DFT results

transition-state theory on HSE06-D3(BJ)//r²SCAN+rVV10 run on amorphous Ta₂O₅ film surface with an areal OH density of 4.7/nm², reaction [C2H5O]* + MoCl5 → Cl* + [C2H5O]MoCl4 at a full inhibitor layer of ethanol (bound by EtOH + OH* → C2H5O* + H2O; 4.7 per nm²), less one molecule per cell,, 1.27 nm² slab cell, gas phase at 10 Pa (remark: not checked against measurements; from a constrained structure, not a true saddle; in the adsorbed product the ligand only bridges to the surface; one patch of a glass that a learned potential made; the slab has a lower form; the top may be a constrained point on the way into the layer; with estimated vibrations) finished: log10 of the backward rate constant (s⁻¹) at 400 °C = 4.7
transition-state theory on optB88-vdW//r²SCAN+rVV10 run on hydroxylated monoclinic ZrO2(-111), with 4.5 bridging OH per nm², reaction O-H* + Zr(NMe2)4 → O-Zr(NMe2)3* + HNMe2 (Zr(NMe2)4 = tetrakis(dimethylamido)zirconium) at a full inhibitor layer of aniline (bound by aniline + OH* → C6H6N* + H2O; 2.3 per nm²), less one molecule per cell,, 1.33 nm² cell, gas at 10 Pa (remark: not checked against measurements; other bonds change too; with estimated vibrations) finished: log10 of the backward rate constant (s⁻¹) at 250 °C = 11.8, decadic logarithm of the reaction probability per incident molecule at 250 °C = 0.0
transition-state theory on r²SCAN+rVV10 run on clean Mo(110) surface, reaction MoF6 → MoF5* + F* at a full inhibitor layer of 3-hexyne (bound by hexyne → C6H9* + ½ H2; 3.3 per nm²), 1.54 nm² slab cell, gas phase at 10 Pa (remark: not checked against measurements; from a constrained structure, not a true saddle; the rate leaves out the wait in a deeper state, so may be far too fast; the top may be a constrained point on the way into the layer; with estimated vibrations) finished: log10 of the backward rate constant (s⁻¹) at 400 °C = 0.1
transition-state theory on ωB97M-V//r²SCAN+rVV10 run on β-Si3N4(0001) with 6.0 OH and 6.0 NH per nm², carrying the product of O-H* + Mo(NtBu)2(NMe2)2 → O-Mo(NtBu)2(NMe2)* + HNMe2, reaction Mo(NtBu)2(NMe2)* + H2 → MoH(NtBu)2* + HNMe2, 1.50 nm² slab cell, gas phase at 10 Pa (remark: not checked against measurements; the precursor's own reaction is doubtful; the reference surface relaxed to a lower form; the slab has a lower form) finished: log10 of the backward rate constant (s⁻¹) at 250 °C = -2.5, Arrhenius activation energy for product desorption into the gas phase at 250 °C = 0.92 eV, log10 k in s⁻¹ for the product desorption step at 250 °C = 8.7, decadic logarithm of the reaction probability per incident molecule at 250 °C = -17.4